Calculated properties

r²SCAN predicts that RbCdIrBr4Cl2 (C2) (+2.4% biaxial strain in the (100) plane) (remark: without LO-TO splitting) has a highest Γ-point phonon frequency of 309 cm-1.
GGA-PBEsol gives CdSiF₆ (No. 148) an enthalpy of formation of -2.82 eV/atom.
r²SCAN predicts that SrCuZnGa (R3m) has a phonon resistivity ρph perpendicular to c at T = 300 K of 20.93 μΩ·cm, a ρph(300 K) along c of 84.78 μΩ·cm, an e-ph coupling constant of 0.645 and a mean free path of electrons at 300 K of 5.672 nm.
r²SCAN gives Sn₂PtS₃Se₃ (No. 8) (under 3 GPa) a calculated smallest direct gap of 1.371 eV.
mBEEF gives Ni₃Ga₂Al (No. 123) an average volume per atom of 11.7 Å³/atom.
r²SCAN predicts that CsLuCdBr₆ (No. 149) has a softest optical mode frequency at q = 0 (negative if unstable) of 33.70 cm-1.
GGA-PBEsol predicts that CsLaTeSe (No. 160) has an average volume per atom of 38.2 Å³/atom.
r²SCAN gives TaCo₂P₂ (No. 164) an average volume per atom of 13.0 Å³/atom.